{"formula": "amorphous gallium zinc oxide with an atomic Ga:Zn ratio of 1:5", "case": "O atom (bonded to 2 Ga and 1 Zn; 3.82 Å from the defect) at an O vacancy (charge 0; the missing O was bonded to 4 Zn; nearest metals Zn at 1.5 Å, Zn at 1.6 Å, Zn at 2.3 Å, Zn at 2.4 Å and Zn at 3.6 Å)", "xc": "HSE06 on r²SCAN geometries", "remark": "such values missed their lab check; a learned potential made the glass", "¹⁷O quadrupole coupling constant (C_Q) [MHz]": 5.46}
{"formula": "bcc iron", "case": "substitutional copper atom", "xc": "RPBE", "remark": "this method missed its lab check", "change in defect formation energy at -1.5% volumetric strain under hydrostatic deformation [meV]": 50, "change in defect formation energy at +1.5% volumetric strain under hydrostatic deformation [meV]": -61, "formation energy shift under -2% in-plane biaxial strain on (110) [meV]": 73, "formation energy shift under +2% in-plane biaxial strain on (110) [meV]": -97, "strain-induced shift in formation energy, uniaxial stress along [100], ε = -1% [meV]": 8, "strain-induced shift in formation energy, uniaxial stress along [100], ε = +1% [meV]": -14}